Computed values

Formula & Case & Theory & Shortest interfacial N-Mo bond, adsorbate N to substrate Mo [Å] \\
\hline
NO adsorbed on bare Mo(110) & coverage 0.89 per nm², intact & rev-vdW-DF2 & 1.99 \\